Au$_{2}$ScMgSi$_{2}$ (P$\bar{6}$m2, hexagonal) | DFT-HSE06 | density of states N(E) averaged over approximately E$_{F}$ ± 0.4 eV: 0.252 states/eV per atom
SrRh2O6 (P-31m), neutral Sr interstitial, 27-atom cell | r2SCAN+D3(BJ)-ATM | density of states N(E) averaged over approximately E$_{F}$ ± 0.4 eV: 0.453 states/eV per atom | DOS spin polarization near E$_{F}$: -47.76 % | total magnetic moment per cell: 9.953 μ_B | maximum local spin moment: 0.818 μ_B
ZnTi$_{4}$N$_{2}$ (Cmcm, orthorhombic), neutral nitrogen vacancy (VN), 42-atom host supercell | DFT-r2SCAN | density of states N(E) averaged over approximately E$_{F}$ ± 0.4 eV: 0.487 states/eV per atom
spinel VMg$_{2}$O$_{4}$, gallium incorporated on the vanadium sublattice ($\mathrm{Ga_{V}}$), substituted fraction x = 1/4 | DFT-r2SCAN | density of states N(E) averaged over approximately E$_{F}$ ± 0.4 eV: 0.208 states/eV per atom | DOS spin polarization near E$_{F}$: 70.10 % | total magnetic moment per cell: 2 μ_B | maximum local spin moment: 0.785 μ_B